Simulation summary

With ωB97X-D3(BJ), we obtain for the gas-phase reaction SiCl2(NH2)2 + NH3 → SiCl(NH2)3 + HCl a length of the first reactant's silicon–chlorine bond undergoing reaction of 2.05 Å, a Mayer bond order of the first reactant's reacting silicon–chlorine bond of 1.16, a Hirshfeld charge of Si in the first reactant of 0.42 e, a d(H–N) of the reacting bond in the second reactant of 1.01 Å and a Mayer bond order of the reacting H-N bond in the second reactant of 1.00.

With binary-encounter-Bethe (BEB) theory on Hartree-Fock orbitals with an ωB97M-V threshold, we obtain for gaseous LaCl3(thf) (name: trichloro(tetrahydrofuran)lanthanum) (remark: not checked against measurements) a peak total electron-impact ionisation cross-section of 24.7 Å² and an electron energy at the ionization cross section maximum of 74 eV.

Calculations on an O atom (bonded to 1 Ga and 2 Zn; 2.83 Å from the defect) at interstitial H (charge -1; as a hydroxyl; nearest metals Zn at 2.4 Å, Ga at 2.5 Å, Zn at 2.6 Å, Ga at 2.6 Å and In at 3.1 Å) in amorphous multicomponent oxide with In, Ga and Zn cations in a mole ratio of 1:4:1 with HSE06 on r2SCAN geometries (remark: such values missed their lab check; a learned potential made the glass; metals trap two of the electrons, and in HSE06 such forms are almost never as stable as charge +1; includes a lasting rearrangement of the glass; the sign means little, as η is near 1) yield a C_Q(¹⁷O) of -4.97 MHz.

Calculations on the reaction Sn* + 4 F* + 2 C2H6(g) → Sn vacancy + SnF2(C2H5)2(g) + 2 HF(g) at a top Sn atom (originally bonded to 5 O and 1 F) on surface-fluorinated rutile-type SnO2(110) with an areal F density of 9.3 nm⁻² (1.29 nm² slab cell) with ωB97M-V//r2SCAN+rVV10 (remark: r2SCAN+rVV10 missed its lab check on which materials etch; sensitive to the slab's thickness) yield an overall reaction energy per removed atom of 6.91 eV.

Calculations on the etch step (*N)2(*NH)Si(NH2) + HF(g) + NH3(g) → (*N)2(*NH)SiF + NH3(g) + NH3(g) (HF replacing NH2, with NH3 as the proton's relay) on amorphous Si3N4 with 4.3 NH2 and 4.3 NH per nm² (at the Si that starts bonded to N at 1.71, N at 1.71, N at 1.81 and N at 1.85 Å, whose 1.71 Å bond breaks, 1.16 nm² cell) with r2SCAN+rVV10 (remark: this method missed its lab check on barriers; its edge-sharing tetrahedra may be unusually reactive; one patch of a glass that a learned potential made; one site of one small amorphous model; the surface is metastable, as it has a lower form) yield a TS energy relative to isolated reactants of -0.53 eV and a reverse barrier from the adsorbed products of 1.25 eV.

Calculations on rutile-phase TiO2 doped substitutionally with 1 Sc in place of Ti and interstitially with 1 Li per 16 formula units (energetically most favorable arrangement found, stress-free (P1), referred to the ideal rutile cell with a ≤ b) with r2SCAN+rVV10 (remark: not checked against measurements; the rutile cell can't hold a distortion that may lower it) yield an a-axis length of 4.590 Å, a cell length b of 4.654 Å, a unit cell parameter c of 2.960 Å, a volume per formula unit of 31.61 Å³ and a maximum absolute deviation of the lattice angles α, β, γ from 90° of 0.2 degrees.

Calculations on an O atom (bonded to 3 In and 1 Zn; 3.88 Å from the defect) at interstitial H (charge -1; as a hydroxyl; nearest metals Zn at 2.5 Å, Zn at 2.5 Å, Zn at 2.6 Å, Zn at 2.7 Å and In at 2.9 Å) in a-InZnO (In:Zn = 1:5) with HSE06 on r2SCAN geometries (remark: such values missed their lab check; a learned potential made the glass; it may ionize in a larger cell; metals trap two of the electrons, and in HSE06 such forms are almost never as stable as charge +1; includes a lasting rearrangement of the glass; the sign means little, as η is near 1) yield a C_Q(¹⁷O) of 2.73 MHz.

With r2SCAN+rVV10, we obtain for zinc-blende-type Zn0.67Mg0.33O alloyed with Sn, with cation-site fractions of 4.17% Sn and 4.17% compensating vacancies (unstressed, disorder represented by a single Zn28Mg16Sn2O48 quasirandom cell) an effective CN of O of 3.8 and a d_mean(O), bond length of 1.964 Å.

With r2SCAN on HSE06 geometries, we obtain for O on C's site next to Sn on C's site in C (space group Fd-3m) (charge -1, spin 1/2, about C1 symmetry) a spin population summed over all C atoms of 0.92 electrons, a spin population summed over all O atoms of 0.08 electrons and a spin population summed over all Sn atoms of 0.00 electrons.

Calculations on a complex of gallium substituting for hafnium and an oxygen monovacancy in ZrHfO4 (space group Pc, #7) (polar orthorhombic phase, Hf and Zr in alternate (001) planes, charge -3, on the O site with 2 Hf at 2.04 to 2.14 Å and 1 Zr at 2.17 Å, atom: Ga with 2 O at 1.99 to 2.05 Å, 1 Hf at 2.81 Å and 1 Zr at 2.90 Å, part of the defect) with DFT-r2SCAN yield a ground-state partial charge on gallium from Bader analysis of 0.32 e.

With PBEsol on r2SCAN+rVV10 geometries, we obtain for free-standing rs-GaN(110) (bulk space group Fm-3m, thickness of 10 cation layers) (2×2 surface unit cell, area 50 Å², H2O adsorbed on both sides, 3 on each) (remark: not checked against measurements) an energy of the crystal that it was cut from relative to the bulk wurtzite (P63mc) phase of 873.2 meV per cation.

Calculations on a cluster of 4 W atoms on Si(111) with each top Si atom bonded to one CH3 (best structure from the search, no reaction with the substrate) with HSE06+D3(BJ)//r2SCAN+rVV10 (remark: the same calculation in r2SCAN+rVV10 missed its lab check; the intact adatom is only metastable; rests on an intact structure that is metastable against reacting with the surface) yield an energy gain per atom on clustering of isolated adatoms (positive if clustering is favourable) of 2.98 eV.